Simulation summary

1. LuNiSn intermetallic (space group Pnma, orthorhombic): DFT-r2SCAN bulk modulus K 105 GPa
2. MgMoTeO6 (space group P21212, orthorhombic): r2SCAN+rVV10 ρ 4.91 g/cm^3, cohesive energy per atom 5.10 eV atom⁻¹
3. TiBe2Si2 (space group I4/mmm): DFT-PBE atomic volume 13 Å³ per atom
4. FeMoO4Br (space group Imm2): r2SCAN+U atomic volume 19 Å³ per atom